{"formula": "P diffusion along the coincidence interface of Ir(111) with O-terminated α-quartz SiO2(0001)", "case": "lattices matched 13:4 by surface cells, in-plane rotation 13.9°, SiO2 lattice strained to fit by -0.4% and -0.4%", "xc": "r2SCAN", "remark": "this method missed its lab check; an idealized interface; metastable, as the host can rebuild around the defect", "diffusion barrier of the P interstitial or interstitialcy along [-101] [eV]": 1.63, "diffusion barrier of the P interstitial or interstitialcy along [1-21] [eV]": 1.63}